## aluminum antimonide (111)B covered by platinum(111), coincidence cell 3
r2SCAN+rVV10 results
minimum distance across the interface d_min: 2.42 Å
interfacial dipole shift: 0.828 eV

## silicon carbide (100) (F-43m) covered by lead fluorobromide (001), coincidence cell 2
r2SCAN+rVV10 results
minimum distance across the interface d_min: 2.31 Å

## P4/mmm Ba2Nb5O9(001) on F-43m AlSb(100), fit 2
r2SCAN+rVV10 results
minimum distance across the interface d_min: 1.78 Å
interfacial dipole shift: -1.22 eV

## cubic carbon(100) covered by V3Sn(100)
r2SCAN+rVV10 results
minimum distance across the interface d_min: 2.20 Å
interfacial dipole shift: -1.36 eV

## cubic gallium nitride (110) covered by YMg(110)
r2SCAN+rVV10 results
minimum distance across the interface d_min: 2.06 Å
interfacial dipole shift: -0.981 eV

## cadmium fluoride (111) covered by lanthanum antimonide (100)
r2SCAN+rVV10 results
minimum distance across the interface d_min: 2.36 Å
interfacial dipole shift: -0.863 eV

## Pm-3n W(100) on P2/c InTaO4(010)
r2SCAN+rVV10 results
minimum distance across the interface d_min: 2.06 Å
interfacial dipole shift: 0.204 eV

## zinc hexafluorostannate (01-12) covered by copper(110), coincidence cell 2
r2SCAN+rVV10 results
minimum distance across the interface d_min: 2.00 Å
interfacial dipole shift: -1.25 eV

## barium oxide (100) covered by HfSiS(001)
r2SCAN+rVV10 results
minimum distance across the interface d_min: 3.31 Å
interfacial dipole shift: 1.36 eV

## Fm-3m TaN(100) on Fm-3m CaO(100), fit 2
r2SCAN+rVV10 results
minimum distance across the interface d_min: 2.40 Å
interfacial dipole shift: 1.41 eV

## potassium telluride (111) covered by TaNi3(001)
r2SCAN+rVV10 results
minimum distance across the interface d_min: 2.64 Å
interfacial dipole shift: 3.43 eV

## sodium telluride (111) covered by hexagonal niobium nitride (10-10), coincidence cell 2
r2SCAN+rVV10 results
minimum distance across the interface d_min: 2.46 Å
interfacial dipole shift: 1.25 eV